First-principles data

## amorphous GaZnO_x (Ga/Zn = 2/1), O atom (bonded to 1 Ga and 2 Zn; 3.79 Å from the defect) at an O vacancy holding two H (charge +2; as one H on metal and a hydroxyl; the missing O was bonded to 3 Ga; nearest metals Ga at 1.6 Å, Ga at 2.0 Å, Ga at 2.3 Å, Zn at 3.1 Å and Ga at 3.2 Å)
r2SCAN results
remark: not checked against measurements; a learned potential made the glass; without the cell's charged background, about 0.2 eV higher per unit of positive charge; with the core hole its sign may differ
initial-state O 1s binding-energy shift (relative to its element's mean in the defect-free film): 0.05 eV
initial-state O 1s binding-energy shift (relative to the same atom without the defect): 0.25 eV

## tetragonal (P42/nmc) Hf0.5Zr0.5O2 with Gd on 6.25% of the cation sites, Ga on 6.25% of the cation sites and compensating vacancies on 3.12% of the O sites, stress-free, one quasi-random Hf14Zr14Gd2Ga2O62 cell
r2SCAN results
remark: the same calculation in r2SCAN+rVV10 missed its lab check
mean static permittivity (at fixed strain): 31.6
lowest principal static permittivity (at fixed strain): 28.3
middle principal static permittivity (at fixed strain): 29.9
highest principal static permittivity (at fixed strain): 36.6

## free-standing single layer of 1T-PtSe2 with one adsorbed sodium atom
HSE06 results
remark: depends on the cell's size; such values missed their lab check
transition level above valence band (+1/0): 1.42 eV
transition level below conduction band (+1/0): 0.56 eV
transition level relative to the vacuum level (+1/0): -4.71 eV
transition level above valence band (0/-1): 2.15 eV
transition level below conduction band (0/-1): -0.17 eV
transition level relative to the vacuum level (0/-1): -3.98 eV

## dissociation of adsorbed CH3NHCH2 into adsorbed CH3NHCH and H on Co(0001)
rev-vdW-DF2 results
C-H distance in the transition state (breaking bond): 1.62 Å
magnitude of the transition state's imaginary frequency (rigid slab): 808 cm-1
net Bader charge on the adsorbate in the transition state: -0.29 e
zero-point correction to the forward barrier: -0.15 eV

## the first intermediate in the aqueous cleavage of the Si-N bond of Si(NHSiH3)2F-NHSiH3 (a cluster model of silicon nitride) by OH⁻ with N(CH3)4⁺, 3 further explicit waters, etchant at 1 mol/L, its parts already together, associative path; at this point: adduct
ωB97M-V/SMD//B3LYP-D4 results
Si-N Wiberg bond order (bond to the leaving group): 0.69
intrinsic atomic orbital charge on the central Si: 1.76 e
intrinsic atomic orbital charge on the leaving N: -1.16 e
Si-O Wiberg bond order (new bond): 0.55

## isolated Cl⁰–Hg⁰ atom pair, lowest-energy spin-unrestricted solution found
scalar-relativistic r2SCAN results
expectation value of S² (1.3 Å apart): 0.76
expectation value of S² (1.4 Å apart): 0.76
expectation value of S² (1.5 Å apart): 0.76
expectation value of S² (1.6 Å apart): 0.76
expectation value of S² (1.8 Å apart): 0.76
expectation value of S² (2 Å apart): 0.76

## C diffusion into the Ir(100) surface, 1.7 × 10¹⁴ C atoms/cm², migration from the most favorable site no deeper than 2.15 Å to the most favorable one 2.15–4.3 Å deep
BEEF-vdW on rescaled rev-vdW-DF2 geometries results
remark: the real surface reconstructs, unlike this one
overall barrier (without zero-point energy): 1.74 eV

## gas-phase reaction SiMe3(NHEt) → SiMe3(NH2) + C2H4
PBE0-D3(BJ) results
remark: not checked against measurements
activation enthalpy at 298 K (one step): 277.9 kJ/mol
activation entropy at 298 K and 1 bar (one step): -6 J/(mol K)